Calculated properties

La2Ge3Te5Se5 (space group Pmn21); vdW-DF3-opt2; net spin moment: 0.00 Bohr magnetons per atom
monoclinic Be7Si2Ti3 (space group Cm); DFT-r2SCAN; net spin moment: 0.00 Bohr magnetons per atom
orthorhombic As2Rb2Zr (space group Ibam); DFT-r2SCAN; net spin moment: 0.00 Bohr magnetons per atom
Sr2Te7O16 (space group C2); DFT-HSE06; net spin moment: 0.00 Bohr magnetons per atom